[PBEsol] tetragonal Ir3Co (100) surface (space group I4/mmm), film thickness 5.6 Å (remark: doubtful): electron work function = 5.40 eV
[HISS] monoclinic TiTa5 (001) surface (space group P2_1/m), film thickness 16.0 Å: electron work function = 3.86 eV
[PBEsol] Ti2Au (space group I4/mmm), (001) surface, 22.3 Å film: electron work function = 4.15 eV
[MS-B86bl] MgAg2In (space group Fm-3m), (110) surface, 4.7 Å film: electron work function = 4.01 eV
[HSE12s] Mo (molybdenum), slab cut parallel to the (001) plane, thickness ~8 Å, Fe replacing the outermost Mo atoms (remark: doubtful): electron work function = 4.47 eV
[PBEsol] tetragonal RuPt3 (110) surface (space group P4/mmm), film thickness 7.7 Å: electron work function = 5.56 eV
[HSE06] tetragonal ordered CoIn0.2Al0.8 (110) surface (space group P4/mmm), film thickness 8.0 Å: electron work function = 4.59 eV
[r²SCAN] InGaAsSb (space group P4mm), (110) surface, 8.1 Å film: electron work function = 4.17 eV